## ferroelectric o-phase (Pca21) Hf₀.₅Zr₀.₅O₂ (111) layer between two grounded Ru (0001) contacts, 6 cation planes thick, ordered alloy, hcp Ru strained to fit the film, abrupt single-domain model, polarization counted from cubic fluorite, with 1/2 O removed and 1/2 N added for each outermost cation at its top interface, polarized toward the top interface, at the interface that the polarization points away from
r2SCAN+rVV10 results
remark: not checked against measurements
areal density of O(film)–Ru(electrode) contacts: 11.0 per nm²
minimum O(film)–Ru(electrode) interatomic distance d_min: 1.98 Å
average O(film)–Ru(electrode) bond length: 2.19 Å
areal density of Zr(film)–Ru(electrode) contacts: 17.7 per nm²
minimum Zr(film)–Ru(electrode) interatomic distance d_min: 2.95 Å
average Zr(film)–Ru(electrode) bond length: 3.43 Å

## tetragonal BaTiO₃(001) film (space group P4mm) between two short-circuited RuO₂-terminated SrRuO₃(001) electrodes, 21 cation planes thick, ending in BaO, cubic perovskite SrRuO3 strained to fit the film, abrupt single-domain model, at the interface that the polarization points toward
r2SCAN+rVV10 results
remark: not checked against measurements
areal density of O(film)–Ru(electrode) contacts: 6.4 per nm²
minimum O(film)–Ru(electrode) interatomic distance d_min: 2.06 Å
average O(film)–Ru(electrode) bond length: 2.06 Å
areal density of Ba(film)–O(electrode) contacts: 25.4 per nm²
minimum Ba(film)–O(electrode) interatomic distance d_min: 2.80 Å
average Ba(film)–O(electrode) bond length: 2.80 Å

## tetragonal PbTiO₃(001) film (space group P4mm) between two short-circuited RuO₂-terminated SrRuO₃(001) electrodes, 13 cation planes thick, ending in PbO, cubic perovskite SrRuO3 strained to fit the film, abrupt single-domain model, at the interface that the polarization points away from
r2SCAN+rVV10 results
remark: not checked against measurements
areal density of O(film)–Ru(electrode) contacts: 6.6 per nm²
minimum O(film)–Ru(electrode) interatomic distance d_min: 1.95 Å
average O(film)–Ru(electrode) bond length: 1.95 Å